{"compound": "B2 C6 Ca1", "space_group": "Fmm2, no. 42", "system": "(0 1 0) facet", "method": "r²SCAN", "surface energy [J/m^2]": 0.99}
{"compound": "Ca1 Ir4 La8", "space_group": "C2/m, no. 12", "system": "neutral La vacancy, La-rich", "method": "r²SCAN", "defect formation enthalpy ΔHf [eV]": 2.84}
{"compound": "Al5 Cu1 Zr2", "space_group": "I4/mmm, no. 139", "method": "r²SCAN", "volume per atom [Å³ per atom]": 16.6}
{"compound": "Hg1 Li4 Mg1", "space_group": "P2₁/m, no. 11", "system": "(1 1 1) facet", "method": "r²SCAN", "surface energy [J/m^2]": 0.61}
{"compound": "Hf2 Pb1", "space_group": "I4/mcm, no. 140", "method": "r²SCAN", "density [g/cm³]": 13.57, "E_hull (compound itself excluded from the hull) [meV per atom]": 91, "cohesive energy of the solid [eV/atom]": 5.21, "DOS(EF) [per eV per atom]": 0.38}
{"compound": "ScRh4In3", "space_group": "I4/mmm", "system": "neutral In vacancy", "method": "r²SCAN", "vacancy-induced change in total magnetic moment [Bohr magnetons]": 0.00}
{"compound": "Mg1 Sb4 Si2 Zn1", "space_group": "I4̄, no. 82", "method": "r²SCAN", "formation energy per atom [eV/atom]": -0.06}
{"compound": "LiNiO2", "space_group": "C2/m", "system": "(001) surface", "method": "r²SCAN+U+rVV10", "remark": "may be polar", "surface energy [J/m^2]": 1.87}
{"compound": "Mn1 O4 V1", "space_group": "Imma, no. 74", "system": "(0 0 1) facet", "method": "r²SCAN", "H₂O adsorption energy with the functional used in this calculation [eV]": -0.72, "NH₃ adsorption energy with the functional used in this calculation [eV]": -0.92, "adsorption energy difference (H₂O minus NH₃) with the functional used in the calculation [eV]": 0.21}
{"compound": "Br1 Nd3 S8 Si2", "space_group": "C2/c, no. 15", "method": "HSE06", "remark": "4f levels left out", "calculated band gap Eg [eV]": 3.66}
{"compound": "La1 Ni2 Si1", "space_group": "Cmcm, no. 63", "method": "r²SCAN", "bulk modulus [GPa]": 112}
{"compound": "CaMg7Hg8Cd16Se32", "space_group": "P-42m", "method": "HSEsol", "calculated band gap with SOC [eV]": 1.42, "density [g/cm³]": 5.72, "E_hull (compound itself excluded from the hull) [meV per atom]": 25}
{"compound": "Er1 Mn6 Sn6", "space_group": "P6/mmm, no. 191", "method": "r²SCAN", "bulk modulus [GPa]": 65}
{"compound": "C1 Ga1 Zr3", "space_group": "Cmcm, no. 63", "system": "(0 1 0) facet", "method": "r²SCAN", "remark": "on (010), next to Zr", "r2SCAN final-state (FS) energy of H₂O split into neighbouring adsorbates [eV]": -2.62}
{"compound": "S1 Se1 Si1", "space_group": "P2₁/c, no. 14", "method": "HSE06", "calculated band gap Eg [eV]": 3.70}
{"compound": "Hf2 N4 Zr1", "space_group": "Cmcm, no. 63", "method": "HSE06", "calculated band gap Eg [eV]": 0.71}